Hf5Al3C [P63/mcm] / DFT (r2SCAN) / rigidity modulus 82 GPa / E 202 GPa
BiSc2O2 [I4/mmm] / r²SCAN+rVV10 / rigidity modulus 38 GPa / E 101 GPa
Sr2PtAs2 [C2/m] / DFT (r2SCAN) / rigidity modulus 31 GPa / E 80 GPa
Bi6IrO12 [R-3] / DFT-PBEsol / rigidity modulus 32 GPa / E 88 GPa
Sc2OsPt [Fm-3m] / r²SCAN+rVV10 / rigidity modulus 75 GPa / E 198 GPa
Dy3SnSe2 [Immm] / r²SCAN+rVV10 / rigidity modulus 47 GPa / E 116 GPa
Mg2Al2Se5 [P-3m1] / r²SCAN+rVV10 / rigidity modulus 22 GPa / E 57 GPa
KCaAg2Te4 [I4mm] / r²SCAN+rVV10 / rigidity modulus 17 GPa / E 44 GPa